Calculated properties

ωB97M-V without VV10//ωB97X-D3(BJ) run on gaseous NbF5(C2H4), name: (ethylene)pentafluoroniobium (remark: not checked against measurements) finished: static electronic polarizability (αxx + αyy + αzz)/3 = 9.96 Å^3